[MGGAC] Cd2Zn3Se2Te3 [R3m]: hole effective mass mh* harmonically averaged over directions = 0.403 m0
[PBEsol] rhombohedral CuScTe₂ [R3m] (remark: doubtful: the gap is so narrow that the bands may be inverted): conduction-band effective mass = 1.63 m0
[r2SCAN] tetragonal CrO₂Sb₂Te₃ [I4/mmm], on the lattice of Sb2CrO2Se3: average nearest-neighbor distance = 2.378 Å, average distance from the Te site to its first coordination shell = 2.586 Å
[GW (G0W0 from r²SCAN)] monoclinic ordered Mg₀.₆Zn₀.₄S₀.₂Te₀.₈ [Cm], on the lattice of Cd3Zn2STe4: theoretical energy band gap = 2.96 eV
[r²SCAN-L] tetragonal AuRu₂Y₃ [P4/mmm], +3% uniaxial strain along [100]: electronic DOS in a window of about ±0.2 eV centered on the Fermi energy = 0.557 states/eV per atom, uniaxial stress (+ tensile, − compressive) = 3.530 GPa
[PBEsol] orthorhombic BeSeTe₄Zn₄ [Imm2] (remark: without LO-TO splitting): highest optical phonon frequency at Γ = 449 cm^-1
[MS0] orthorhombic HfNTi [Cmmm]: electronic DOS in a window of about ±0.4 eV centered on the Fermi energy = 0.450 states/eV per atom, ΔE_mix vs. P42/mnm Ti₂N and P42/mnm Hf₂N = 7.516 meV/atom
[r2SCAN] trigonal ordered Hg₀.₅Mg₀.₅Se [P3m1]: average volume per atom = 27.9 Å^3/atom